DFT results

InAl2P3 (space group P3m1) by GFN1-xTB (tight binding) → compression modulus 69 GPa